At the PBEsol at r2SCAN's lattice level, a C–Sn defect pair (CSi–SnSi) in alpha-quartz silica (charge 0, C1 symmetry, local vibrational mode: the 2nd highest of 5, in a phonon gap) (remark: its lab check passed, but had no case like this; the structure may be metastable in r2SCAN) shows a harmonic wavenumber of 979 cm-1.

According to GGA-PBEsol, the band of the rock of CH3 bonded to C (mixed with the C-C stretch of CH3 bonded to C; rock of CH3 bonded to N; the 4th highest in wavenumber of 4 such; 2 modes per cell) at the reacting site after the step Hf(NEtMe)4 → Hf(NEtMe)3* + NEtMe* on bare Si(100), with buckled dimers (p(2×2)) (1.2 nm² cell) (remark: the product may have lower forms) has a harmonic wavenumber (intensity-weighted mean) of 883 cm-1.

At the ωB97X-D3(BJ) level, gaseous CoOI2⁻ (quintet, anion of: diiodooxocobalt) shows a harmonic wavenumber (mode 1 of 6 in ascending order) of 51 cm-1, a harmonic wavenumber (mode 2 of 6 in ascending order) of 112 cm-1, a harmonic wavenumber (mode 3 of 6 in ascending order) of 130 cm-1, a harmonic wavenumber (mode 4 of 6 in ascending order) of 180 cm-1, a harmonic wavenumber (mode 5 of 6 in ascending order) of 249 cm-1 and a harmonic wavenumber (mode 6 of 6 in ascending order) of 892 cm-1.

At the RPBE at r2SCAN's lattice level, a Be–H defect pair (Be(Ga)–H(i)) in zinc-blende gallium arsenide (space group F-43m) (charge 0, C3v symmetry, local vibrational mode: the highest of 4, mainly a stretch of As-H) (remark: rough, as the stretch pulls hard on its neighbours) shows a harmonic wavenumber (64-site cell, one k-point) of 1973 cm-1.

At the rev-vdW-DF2 level, the band of the antisymmetric C-H stretch of CH3 bonded to N (6 modes per cell) at the reacting site after the step Ge-H* + Hf(NEtMe)4 → Ge-Hf(NEtMe)3* + HNEtMe on H-saturated Ge(100)-2×1 (two H per dimer, one on each Ge) (A_cell = 1.3 nm²) (remark: the product may have lower forms) shows a harmonic wavenumber (intensity-weighted mean) of 2900 cm-1.

At the r2SCAN+rVV10 level, a gain peak (mostly the symmetric C-H stretch of CH3 bonded to O; the higher in wavenumber of 2 such) in the infrared difference spectrum (after less before, reacting groups only, field normal to the surface, 20 cm-1 line width) of the step O-H* + Hf(OMe)4 → O-Hf(OMe)3* + MeOH on HfO2(-111) (monoclinic, hydroxylated, terminal OH 2.3/nm², bridging OH 2.3/nm²) (A_cell = 1.3 nm²) (remark: such values missed their lab check in r2SCAN+rVV10; the product may have lower forms) shows a harmonic wavenumber of 2993 cm-1.

At the rev-vdW-DF2 level, the band of the antisymmetric C-H stretch of CH3 bonded to C (4 modes per cell) at the reacting site after the step N-H* + Hf(MeCp)2Me(OMe) → N-Hf(MeCp)2(OMe)* + CH4 on β-Si3N4(0001) with 6.0 NH2/nm² and 6.0 NH/nm² (A_cell = 1.5 nm²) (remark: such values missed their lab check in r2SCAN+rVV10; the product may have lower forms) shows a harmonic wavenumber (intensity-weighted mean) of 3002 cm-1.

According to RPBE at r2SCAN's lattice, a Be–H defect pair (Be(Ga)–H(i)) in β-gallium(III) oxide (charge 0, at a 4-fold site of Ga, Cs symmetry, local vibrational mode: the 3rd highest of 3) (remark: its lab check passed, but had no case like this; may lie within the host's longitudinal optical band) has a harmonic wavenumber of 857 cm-1.